{"formula": "CsAgSiF6", "sg": "P312", "xc": "DFT-PBEsol", "lowest optical phonon at the zone centre (negative if imaginary) [cm⁻¹]": 23.00, "mean electronic relative permittivity": 2.044, "long-wavelength refractive index (mean over directions)": 1.430, "birefringence (extraordinary less ordinary index)": -0.039}
{"formula": "tetragonal Mo1 Ni1 Pt2", "sg": "P4/mmm", "xc": "DFT-r2SCAN", "remark": "doubtful: differences from other cells or methods may come from unequal k-meshes, smearings or other settings", "lowest optical phonon at the zone centre (negative if imaginary) [cm⁻¹]": 93.12}
{"formula": "L12 CrNi₃", "case": "-2% uniaxial strain along [001]", "xc": "DFT-PBEsol", "lowest optical phonon at the zone centre (negative if imaginary) [cm⁻¹]": 210.3}
{"formula": "Mg2CdZn2Se5", "sg": "Imm2", "xc": "PET-OMat-S (machine-learned potential)", "lowest optical phonon at the zone centre (negative if imaginary) [cm⁻¹]": 39.58, "mean lattice thermal conductivity at 300 K [W/(m K)]": 6.569, "mean lattice thermal conductivity at 300 K with a single isotope of each element [W/(m K)]": 6.802}
{"formula": "orthorhombic Al1 Ga1 N1 P1", "sg": "P222₁", "xc": "PET-OMAD-S (machine-learned potential)", "lowest optical phonon at the zone centre (negative if imaginary) [cm⁻¹]": 122.8}
{"formula": "rhombohedral Cd1 Pb4 S1 Te4", "sg": "R-3m", "xc": "DFT-r2SCAN", "lowest optical phonon at the zone centre (negative if imaginary) [cm⁻¹]": 24.64}
{"formula": "LaReSi2", "sg": "Cmcm", "xc": "DFT-r2SCAN", "lowest optical phonon at the zone centre (negative if imaginary) [cm⁻¹]": 93.38}
{"formula": "orthorhombic As1 Nb4 P3", "sg": "Pmm2", "case": "-3% biaxial strain in the (001) plane", "xc": "DFT-PBEsol", "lowest optical phonon at the zone centre (negative if imaginary) [cm⁻¹]": 79.98}
{"formula": "alpha-lead dioxide", "sg": "Pbcn", "case": "+3.6% shear strain between [001] and [100]", "xc": "DFT-r2SCAN", "lowest optical phonon at the zone centre (negative if imaginary) [cm⁻¹]": 81.95}
{"formula": "trigonal C3 Hf1 Nb2", "sg": "P-3m1", "xc": "DFT-PBEsol", "lowest optical phonon at the zone centre (negative if imaginary) [cm⁻¹]": 129.4, "resistivity from phonons at 300 K (in the basal plane) [μΩ cm]": 21.43, "resistivity from phonons at 300 K (along c) [μΩ cm]": 22.28, "electron-phonon coupling constant λ": 0.579, "electrons' mean free path at 300 K [nm]": 5.508}
{"formula": "Zn2STe", "sg": "P3m1", "case": "+2.4% biaxial strain in the (11-20) plane, other dimensions held", "xc": "DFT-PBEsol", "lowest optical phonon at the zone centre (negative if imaginary) [cm⁻¹]": 29.25}
{"formula": "rhombohedral As1 Ga1 In4 Sb4", "sg": "R3m", "xc": "DFT-r2SCAN", "remark": "metallic, and in good metals electrons carry most of the heat; the lattice part leaves out scattering by electrons, so may be too high", "lowest optical phonon at the zone centre (negative if imaginary) [cm⁻¹]": 27.36, "mean lattice thermal conductivity at 300 K [W/(m K)]": 10.82, "lattice thermal conductivity across the c axis at 300 K [W/(m K)]": 11.59, "mean lattice thermal conductivity at 300 K with a single isotope of each element [W/(m K)]": 10.88}